Simulation summary

zinc-blende BN (F-43m, cubic), migration of the Na interstitial, q = +1 by HSE => 3D migration barrier 1.82 eV
BaSi<sub>7</sub>P<sub>10</sub> (P1, triclinic), vacancy-mediated Ba self-diffusion, ion charge: 2, path: the easiest by HSE06 on a learned potential's paths => migration barrier 4.52 eV
zircon-type ZrSiO<sub>4</sub> (I4<sub>1</sub>/amd, tetragonal), migration of the W interstitial, q = +6 by HSE => migration energy barrier along the [0 0 1] direction 1.46 eV
GaP, migration of the Co interstitial, q = 0, unpaired electrons: 1 by r²SCAN (remark: The search reached its limit of time before it had tried every likely hop, so a lower path is likelier than usual) => 3D migration barrier 0.33 eV
diamond-cubic C, migration of the B interstitial, q = -1, unpaired electrons: 2 by HSE => 3D migration barrier 4.07 eV
rhombohedral AlLaO<sub>3</sub>, migration of the Cu interstitial, q = +1 by r²SCAN (remark: this method missed its lab check) => 3D migration barrier 1.08 eV
bixbyite In<sub>2</sub>O<sub>3</sub>, N–vacancy pair moving on the O sublattice, q = +1 by RPA+ on HSE06's orbitals (remark: this method missed its lab check) => 3D migration barrier 1.67 eV
hcp Co (P6<sub>3</sub>/mmc, hexagonal), migration of the C interstitial by r²SCAN (remark: In r2SCAN this host's supercell distorts by itself, as its close-packed layers shift by about 0.02 Å into pairs, which gains about 0.3 eV) => E<sub>mig</sub> within the (0 0 1) plane 1.34 eV, activation barrier for 3D migration (upper bound) 1.70 eV